First-principles data

* Ru + Cd system (two neutral atoms in free space), lowest state found, classical two-body scattering using the repulsive portion of V(R), COM collision energy: scalar-relativistic LDA (remark: not checked against measurements) cross section for momentum transfer at an energy of 100 eV 5.03 Å², cross section for momentum transfer at an energy of 300 eV 3.22 Å², cross section for momentum transfer at an energy of 1000 eV 1.84 Å², cross section for momentum transfer at an energy of 3000 eV 1.01 Å²
* Y + Ir system (two neutral atoms in free space), lowest state found, classical two-body scattering using the repulsive portion of V(R), COM collision energy: scalar-relativistic r2SCAN (remark: not checked against measurements) cross section for momentum transfer at an energy of 100 eV 4.81 Å², cross section for momentum transfer at an energy of 300 eV 3.26 Å², cross section for momentum transfer at an energy of 1000 eV 1.93 Å², cross section for momentum transfer at an energy of 3000 eV 1.07 Å²
* an isolated pair of neutral Si and As atoms, lowest electronic state found, classical scattering by the repulsive part of the potential, by centre-of-mass energy: scalar-relativistic PBE0 (remark: not checked against measurements) cross section for momentum transfer at an energy of 100 eV 3.30 Å², cross section for momentum transfer at an energy of 300 eV 1.89 Å², cross section for momentum transfer at an energy of 1000 eV 0.965 Å², cross section for momentum transfer at an energy of 3000 eV 0.446 Å²
* V + Sb system (two neutral atoms in free space), lowest state found, classical two-body scattering using the repulsive portion of V(R), COM collision energy: scalar-relativistic ωB97M-V (remark: not checked against measurements) cross section for momentum transfer at an energy of 100 eV 4.64 Å², cross section for momentum transfer at an energy of 300 eV 2.82 Å², cross section for momentum transfer at an energy of 1000 eV 1.45 Å², cross section for momentum transfer at an energy of 3000 eV 0.755 Å²
* an isolated pair of neutral I and Tl atoms, lowest electronic state found, classical scattering by the repulsive part of the potential, by centre-of-mass energy: scalar-relativistic CCSD(T) (remark: not checked against measurements) cross section for momentum transfer at an energy of 100 eV 6.13 Å², cross section for momentum transfer at an energy of 300 eV 4.03 Å², cross section for momentum transfer at an energy of 1000 eV 2.36 Å², cross section for momentum transfer at an energy of 3000 eV 1.31 Å²
* Ne + Xe system (two neutral atoms in free space), lowest state found, classical two-body scattering using the repulsive portion of V(R), COM collision energy: scalar-relativistic CCSD(T) (remark: the same calculation in r2SCAN missed its lab check on noble gases' repulsion below 80 eV; less sure, as one determinant describes the pair poorly) cross section for momentum transfer at an energy of 3000 eV 0.495 Å²
* Ar + K system (two neutral atoms in free space), lowest state found, classical two-body scattering using the repulsive portion of V(R), COM collision energy: scalar-relativistic MP2 (remark: not checked against measurements) cross section for momentum transfer at an energy of 100 eV 3.82 Å², cross section for momentum transfer at an energy of 300 eV 2.08 Å², cross section for momentum transfer at an energy of 1000 eV 0.918 Å², cross section for momentum transfer at an energy of 3000 eV 0.395 Å²
* an isolated pair of neutral Ar and V atoms, lowest electronic state found, classical scattering by the repulsive part of the potential, by centre-of-mass energy: scalar-relativistic PBE0 (remark: not checked against measurements) cross section for momentum transfer at an energy of 100 eV 3.36 Å², cross section for momentum transfer at an energy of 300 eV 1.92 Å², cross section for momentum transfer at an energy of 1000 eV 0.942 Å², cross section for momentum transfer at an energy of 3000 eV 0.428 Å²
* K + Zn system (two neutral atoms in free space), lowest state found, classical two-body scattering using the repulsive portion of V(R), COM collision energy: scalar-relativistic CCSD(T) (remark: not checked against measurements) cross section for momentum transfer at an energy of 100 eV 3.48 Å², cross section for momentum transfer at an energy of 300 eV 1.98 Å², cross section for momentum transfer at an energy of 1000 eV 1.03 Å², cross section for momentum transfer at an energy of 3000 eV 0.505 Å²
* Ni + W system (two neutral atoms in free space), lowest state found, classical two-body scattering using the repulsive portion of V(R), COM collision energy: scalar-relativistic r2SCAN (remark: not checked against measurements) cross section for momentum transfer at an energy of 100 eV 3.99 Å², cross section for momentum transfer at an energy of 300 eV 2.64 Å², cross section for momentum transfer at an energy of 1000 eV 1.56 Å², cross section for momentum transfer at an energy of 3000 eV 0.881 Å²
* In + Cs system (two neutral atoms in free space), lowest state found, classical two-body scattering using the repulsive portion of V(R), COM collision energy: scalar-relativistic PBE0 (remark: not checked against measurements) cross section for momentum transfer at an energy of 100 eV 5.93 Å², cross section for momentum transfer at an energy of 300 eV 3.72 Å², cross section for momentum transfer at an energy of 1000 eV 2.11 Å², cross section for momentum transfer at an energy of 3000 eV 1.13 Å²
* an isolated pair of neutral Ag and Lu atoms, lowest electronic state found, classical scattering by the repulsive part of the potential, by centre-of-mass energy: scalar-relativistic MP2 (remark: not checked against measurements) cross section for momentum transfer at an energy of 100 eV 4.97 Å², cross section for momentum transfer at an energy of 300 eV 3.26 Å²
* Tl + Bi system (two neutral atoms in free space), lowest state found, classical two-body scattering using the repulsive portion of V(R), COM collision energy: scalar-relativistic PBE0 (remark: not checked against measurements) cross section for momentum transfer at an energy of 100 eV 6.33 Å², cross section for momentum transfer at an energy of 300 eV 4.27 Å², cross section for momentum transfer at an energy of 1000 eV 2.55 Å², cross section for momentum transfer at an energy of 3000 eV 1.46 Å²
* F + Re system (two neutral atoms in free space), lowest state found, classical two-body scattering using the repulsive portion of V(R), COM collision energy: scalar-relativistic LDA (remark: not checked against measurements) cross section for momentum transfer at an energy of 100 eV 2.86 Å², cross section for momentum transfer at an energy of 300 eV 1.81 Å², cross section for momentum transfer at an energy of 1000 eV 0.977 Å², cross section for momentum transfer at an energy of 3000 eV 0.484 Å²
* Cd + Tl system (two neutral atoms in free space), lowest state found, classical two-body scattering using the repulsive portion of V(R), COM collision energy: scalar-relativistic r2SCAN (remark: not checked against measurements) cross section for momentum transfer at an energy of 100 eV 5.87 Å², cross section for momentum transfer at an energy of 300 eV 3.85 Å², cross section for momentum transfer at an energy of 1000 eV 2.21 Å², cross section for momentum transfer at an energy of 3000 eV 1.24 Å²
* F + Ni system (two neutral atoms in free space), lowest state found, classical two-body scattering using the repulsive portion of V(R), COM collision energy: scalar-relativistic r2SCAN (remark: not checked against measurements) cross section for momentum transfer at an energy of 100 eV 2.24 Å², cross section for momentum transfer at an energy of 300 eV 1.29 Å², cross section for momentum transfer at an energy of 1000 eV 0.632 Å², cross section for momentum transfer at an energy of 3000 eV 0.290 Å²